First-principles data

Within ωB97X, monoclinic Hg4 Mg2 S1 Se5 (space group Cm, No. 8) (remark: doubtful: it includes the strain energy of another functional's geometry) is found to have an enthalpy of mixing ΔH_mix from the Cmc21 end members MgHg2S3 and MgHg2Se3 of -4.132 meV per atom.